Calculations on the (110) surface of CoPd3Ni3 [Imm2] (10.6 Å film) with r2SCAN yield an E_vac − E_F of 4.8 eV.